DFT results

According to HSE06, Pb2Cu2Cr2TeS5 (Pm, no. 6) has a volume of 20.7 Å³/atom.
According to r²SCAN, Cs2BaCdAs2 (I4mm) has a formation energy of -0.73 eV/atom.
At the HSE06 level, LaFe2Ga (P6_3/mmc, no. 194) shows a calculated band gap of 0.00 eV.
At the SevenNet-0 (machine-learned potential) level, Fe9Co2Pt (P4/mmm, no. 123) (remark: doubtful: it relaxed to a cell whose proportions differ from the given one's by over 8%) shows a lowest optical phonon at the zone centre (negative if imaginary) of 49.22 cm⁻¹.